Task: estimate the PBEsol result for Al$_4$NP$_2$Sb in #156.
Answer: formation energy -0.3 eV per atom

Task: estimate the MACE-MPA-0 (machine-learned potential) result for BaSrZn$_2$ in #160.
Answer: shear modulus (Hill average) 8.57 GPa, Young's modulus (Hill average) 21.66 GPa, elastic constant C11 32.41 GPa, elastic constant C12 10.09 GPa, elastic constant C13 9.77 GPa and elastic constant C33 18.66 GPa

Task: estimate the r2SCAN result for CsInAs in C2/m (remark: doubtful).
Answer: mean electron effective mass 0.28 electron masses

Task: estimate the r2SCAN result for NbSi$_2$ in #63.
Answer: density 5.495 g/cm³, mean distance to the nearest neighbour 2.516 Å, lattice constant a 3.542 Å, lattice constant b 14.26 Å, lattice constant c 3.568 Å and mean distance from the Nb site to its 10 nearest neighbours 2.712 Å
Experimentally, NbSi2 (P6222) has a density of 5.7 g/cm³ (X-ray).

Q: What does optB88-vdW give for CdZnSnO$_4$ in #51 (-2% [001] uniaxial strain)?
A: The mean electron effective mass is 0.16 electron masses.

Q: What does PBEsol give for rutile VO$_2$ in #136 (shear strain of +2.4% between the [110] and [001] directions)?
A: The density of states within about 0.2 eV of the Fermi level is 0.505 states/eV per atom, the spin polarisation near the Fermi level is 82.82 %, the largest spin moment on one atom is 1.017 μB, the energy relative to the unstrained cell is 2.336 meV/atom and the shear stress is 3.214 GPa.

Task: estimate the SevenNet-0 (machine-learned potential) result for RhNiCu$_3$Al$_5$ in #99 (remark: doubtful: it relaxed to a cell whose proportions differ from the given one's by over 8%).
Answer: volume 13 Å³ per atom

Task: estimate the PET-MAD-S 1.6 (machine-learned potential) result for W$_4$Ru$_5$Ag in #12.
Answer: bulk modulus 272 GPa

Task: estimate the PBEsol result for GdC$_2$ in #15.
Answer: density 7.145 g/cm³, mean distance to the nearest neighbour 1.667 Å, lattice constant a 6.306 Å, lattice constant b 4.114 Å, lattice constant c 6.721 Å and β of the conventional cell 104.9 °
Measurements on GdC2 (I4/mmm) find a density of 6.9 g/cm³.

Task: estimate the rigid-ion Morse (force field) result for ilmenite-type MgGeO$_3$ in #148 (-1.5% strain along the [1$\bar{1}$00] axis, no transverse cell relaxation).
Answer: energy relative to the unstrained cell 2.719 meV/atom and uniaxial stress, positive in tension -5.968 GPa

Q: What does r2SCAN give for Nb3TiSi2Sn2 in P-3m1 (P-3m1 order with 20% unlike pairs)?
A: The calculated band gap is 0.0 eV.

Q: What does HSE06 give for MoP2 in Cmc21 (+1.5% uniaxial strain along [100])?
A: The volume is 15 Å³ per atom.

Q: What does PBEsol give for CrNbN$_2$ in #8?
A: The volume is 10 Å³ per atom.

Q: What does PBEsol give for V$_2$AgO$_6$ in #2 (under 8 GPa pressure)?
A: The longest distance from O to its first shell of neighbours is 2.029 Å and the change in volume is -19.58 %.

Q: What does PBEsol give for PdNi2Sn in P4/mmm?
A: The formation energy is -0.3 eV per atom.

Task: estimate the MACE-MPA-0 (machine-learned potential) result for VCu$_5$ in #65 (remark: without LO-TO splitting).
Answer: highest zone-center phonon frequency 223 cm⁻¹

Q: What does HSE06 give for YCuS$_2$ in #12 (in the YCuSe$_2$ lattice)?
A: The bulk modulus is 34 GPa.

Q: What does vdW-DF2 give for SnGe in #12 (biaxially strained by -1.6% in the (001) plane)?
A: The density of states within about 0.2 eV of the Fermi level is 0.034 states/eV per atom.

Task: estimate the PET-OMAD-S (machine-learned potential) result for In4SnSe8 in R3m (-1.5% uniaxial strain along [1-100]).
Answer: energy relative to the unstrained cell 0.600 meV/atom and uniaxial stress, positive in tension -0.522 GPa

Task: estimate the HSE06 result for Na$_2$Nb$_2$Se$_3$S in #156.
Answer: volume 19 Å³ per atom

Task: estimate the LDA result for SnGe3Si6 in R3m.
Answer: formation energy 0.1 eV per atom

Task: estimate the r2SCAN+rVV10 result for ZrTa$_2$SnSe$_8$ in #10.
Answer: formation energy -0.9 eV per atom

Q: What does r2SCAN give for YIn$_3$AlN$_5$ in #160?
A: The volume is 15 Å³ per atom.

Task: estimate the LAK result for andalusite (Al$_2$SiO$_5$) (shear strain of +1.8% between the [100] and [001] directions).
Answer: calculated band gap 5.5 eV
In the lab, unstrained Al2SiO5 (andalusite, Pnnm) shows a band gap of 9.2 eV (300 K, normal-incidence specular reflectance).

Task: estimate the MS-PBEl result for ZrTaNi2Au2Al2 in P3m1.
Answer: density of states within about 0.2 eV of the Fermi level 0.427 states/eV per atom

Q: What does GFN1-xTB (tight binding) give for AgCu$_7$ in #187 (under 3 GPa pressure)?
A: The volume is 15 Å³ per atom.

Q: What does PBEsol give for CdHgZn3Se5 in Imm2 (+2% biaxial strain in the (001) plane)?
A: The calculated smallest direct gap is 0.426 eV.

Q: What does OFR2 give for Y$_4$Ni$_3$Pt in #123?
A: The calculated band gap is 0.0 eV.

Q: What does LDA give for TiBr$_2$Cl in #40?
A: The volume is 23 Å³ per atom.

Q: What does vdW-DF give for trigonal MoWAs₂Br₂ in P3m1, trigonal (+2% (0001) biaxial strain, out-of-plane dimension fixed)?
A: The hole mass (harmonic mean over directions) is 4.849 m_e.

Task: estimate the r2SCAN result for Y2C electride in R-3m (+0.75% biaxial strain in the (10-10) plane).
Answer: density of states within about 0.2 eV of the Fermi level 0.764 states/eV per atom, mean Fermi velocity 2.278 10⁵ m/s, energy relative to the unstrained cell 1.067 meV/atom and mean in-plane stress, positive in tension 1.018 GPa

Task: estimate the WC result for LaCoO$_3$ in #74.
Answer: net magnetic moment 0.3 μB per atom
Experimentally, LaCoO3 (phase not stated) has a saturation moment per atom of 0.14 μB (film, 10 K, epitaxially strained on LSAT(111)).